Computed values

Formula  Functional  Separation work [J/m2]  Minimum interfacial distance [Å]  Interfacial dipole energy [eV]
tetragonal copper aluminum disulfide (110)/triclinic In4Sn3O12 (001) junction  r2SCAN+rVV10  1.33  1.75  0.447